DFT results

r²SCAN on r²SCAN+rVV10 geometries predicts that I-doped 2H-WS$_2$ (P63/mmc, 6.25% of S sites substituted, 2.3×10²¹ cm⁻³) (neutral dopants periodically arranged in the layered bulk, cell fixed to the undoped r2SCAN+rVV10 one, spin-orbit interaction omitted) (remark: not checked against measurements) has a cell volume times rms matrix element of the dopant potential between conduction states separated by 1.14 Å⁻¹ and lying 0.01 eV from the band edge of 51 eV Å³.